First-principles data

crystal & space group & system & functional & remark & result \\
\hline
AgInSeTe & R3m, #160 & under biaxial strain of +2.4% in the (0001) plane & TM & doubtful & mean Fermi velocity 3.377 10⁵ m/s \\
In2Pb & Fm-3m, #225 & - & PBEsol & - & mean Fermi velocity 7.735 10⁵ m/s \\
alpha-Ti & P63/mmc & +6.75% shear strain between [0001] and [11-20] & LDA & - & mean Fermi velocity 2.505 10⁵ m/s \\
SnGe & C2/m, #12 & (010)-plane biaxial strain: -3.6%, cell clamped out of plane & r2SCAN & doubtful & mean Fermi velocity 9.906 10⁵ m/s \\
Pd2CuGa & P4/mmm & -1.6% biaxial strain in the (001) plane & LDA & doubtful & mean Fermi velocity 5.646 10⁵ m/s \\
MnFe & P4/nmm, #129 & - & PBEsol & - & mean Fermi velocity 1.998 10⁵ m/s \\
CsCl-type YSb & - & - & HSEsol & doubtful & mean Fermi velocity 4.805 10⁵ m/s \\
TiFe2Ga & Fm-3m & +1.5% biaxial strain in the (001) plane, other dimensions held & r2SCAN & doubtful & mean Fermi velocity 2.410 10⁵ m/s; spin polarisation near the Fermi level -53.50 %; largest spin moment on one atom 2.237 μB; energy relative to the unstrained cell 14.97 meV/atom; mean in-plane stress, positive in tension -8.421 GPa \\
MgInSnPb & P4mm, #99 & - & WC & doubtful & mean Fermi velocity 10.32 10⁵ m/s \\
L12 Pt3Ag & Pm-3m, #221 & under uniaxial strain of +1% in the [110] direction, other dimensions fixed & PBEsol & - & mean Fermi velocity 4.261 10⁵ m/s; energy relative to the unstrained cell 1.360 meV/atom; uniaxial stress, positive in tension 3.205 GPa \\
Ag2NiAu & P4/mmm, #123 & at 3 GPa & TPSS & - & mean Fermi velocity 4.691 10⁵ m/s \\
AuCuIn2 & P-6m2 & - & HSE06 & doubtful & mean Fermi velocity 11.57 10⁵ m/s \\
WCu3 & Fm-3m, #225 & under biaxial strain of -3.6% in the (001) plane & PBEsol & - & mean Fermi velocity 3.384 10⁵ m/s; energy relative to the unstrained cell 0.609 meV/atom; mean in-plane stress, positive in tension 0.034 GPa \\
AgInSe2 & P3m1, #156 & - & LDA & - & mean Fermi velocity 2.851 10⁵ m/s \\
BaSn2 & P6/mmm, #191 & - & PBEsol & doubtful & mean Fermi velocity 5.474 10⁵ m/s \\
NiPd2Fe & P4/mmm, #123 & - & WC & doubtful & mean Fermi velocity 2.898 10⁵ m/s \\
Ba2IrAu & R3m, #160 & under biaxial strain of +2.4% in the (0001) plane & r2SCAN & - & mean Fermi velocity 2.146 10⁵ m/s; mean in-plane stress, positive in tension 2.056 GPa \\
AuSnSb & F-43m, #216 & - & sX-LDA & - & mean Fermi velocity 6.038 10⁵ m/s \\
VTe2 & R3m & - & LDA (VWN) & - & mean Fermi velocity 2.138 10⁵ m/s \\
PtGe & P63/mmc & - & AM05 & doubtful & mean Fermi velocity 7.903 10⁵ m/s \\
AgAuNiSn & P3m1, #156 & at 10 GPa & rSCAN & doubtful & mean Fermi velocity 6.434 10⁵ m/s \\
In2Bi & Fm-3m, #225 & - & LDA & doubtful & mean Fermi velocity 5.279 10⁵ m/s \\
AgZnIn2 & R-3m, #166 & (0001)-plane biaxial strain: +2.4%, cell clamped out of plane & LDA & doubtful & mean Fermi velocity 9.446 10⁵ m/s \\
ZrTlAl2 & P4/mmm, #123 & - & r2SCAN+rVV10 & doubtful & mean Fermi velocity 6.181 10⁵ m/s \\
RuIr & P-3m1, #164 & under biaxial strain of -1% in the (0001) plane & rev-vdW-DF2 & - & mean Fermi velocity 5.206 10⁵ m/s \\
Au2SnSb & P-6m2, #187 & - & vdW-DF2 & doubtful & mean Fermi velocity 6.824 10⁵ m/s \\
ScPo & P63/mmc & - & rev-vdW-DF2 & doubtful & mean Fermi velocity 2.694 10⁵ m/s \\
IrAg2Ni & I4/mmm, #139 & - & OFR2 & - & mean Fermi velocity 2.141 10⁵ m/s; spin polarisation near the Fermi level -61.16 %; largest spin moment on one atom 0.571 μB \\
Mo2GaC & P-6m2, #187 & shear strain of +2.25% between the [1-100] and [11-20] directions & LAK & - & mean Fermi velocity 3.844 10⁵ m/s \\
SrLiSn & P-6m2, #187 & - & PBEsol & doubtful & mean Fermi velocity 7.102 10⁵ m/s \\
Ag2CuIn & P3m1, #156 & - & PBEsol & - & mean Fermi velocity 10.66 10⁵ m/s \\
SrZnSn & P-6m2, #187 & same cell size and shape as SrAgSn & LDA & doubtful & mean Fermi velocity 6.279 10⁵ m/s \\